formula, space group, expt., functional, remark, result
Tl3TaSe4, I-43m, -, HSE06, -, calculated minimum direct band gap 2.97 eV; density 7.14 g/cm³; E_hull (compound itself excluded from the hull) -61 meV/atom
HgAgCsTe2, I-4m2, -, HSE06, -, calculated minimum direct band gap 1.02 eV
LiSr5Si2Bi, Pnma, -, r2SCAN, -, calculated minimum direct band gap 0.75 eV
Tl3BO3, P63/m, -, HSE06, -, calculated minimum direct band gap 2.27 eV
LiCuAl2Se4, Pc, -, HSE06, -, calculated minimum direct band gap 3.07 eV; density 4.05 g/cm³; E_hull (compound itself excluded from the hull) 5 meV/atom
HfTlCsO3, P21/m, -, HSE06, -, calculated minimum direct band gap 3.28 eV; density 6.49 g/cm³; E_hull (compound itself excluded from the hull) 25 meV/atom
NiLi2F4, P1, "NiLi2F4 (inverse spinel, Fd-3m): density 3.44 g/cm³", HSE06, -, calculated minimum direct band gap 6.15 eV; density 3.44 g/cm³
Cs3Ho2F9, P63/mmc, -, HSE06, 4f levels left out, calculated minimum direct band gap 8.38 eV
BeLi4TeI4, P3m1, -, HSE06, -, calculated minimum direct band gap 3.99 eV
Hf2GeO6, C2, -, PBE, -, calculated minimum direct band gap 3.90 eV
MoVFeO7, R3, -, r2SCAN, -, calculated minimum direct band gap 2.05 eV
Hf4Y2O11, P-1, -, PBE, -, calculated minimum direct band gap 4.27 eV
CrMn2Mg2LiO8, Cm, -, r2SCAN+U, -, calculated minimum direct band gap 0.88 eV
Y2TaReN6, R3, -, HSE06, -, calculated minimum direct band gap 2.30 eV
PdLi4Br2, R-3m, -, HSE06, -, calculated minimum direct band gap 1.06 eV
ScLiK2Sb2, Ibam, -, HSE06, -, calculated minimum direct band gap 1.50 eV
CrYO3, R3c, -, r2SCAN+U, -, calculated minimum direct band gap 3.13 eV
BaAu2O2, I41/amd, -, HSE06, -, calculated minimum direct band gap 2.52 eV
AlCaBO4, I-4, -, PBE, -, calculated minimum direct band gap 5.20 eV
Pb2O3, R-3, -, HSE06, -, calculated minimum direct band gap 3.07 eV
K3NaFeCl6, C2/m, -, r2SCAN+U+rVV10, -, calculated minimum direct band gap 3.59 eV
CONBr, Cm, -, r2SCAN+rVV10, -, calculated minimum direct band gap 3.03 eV
CrKF3, P3121, -, r2SCAN+U, -, calculated minimum direct band gap 1.51 eV
RaPdF4, P42/mmc, -, HSE06, -, calculated minimum direct band gap 2.97 eV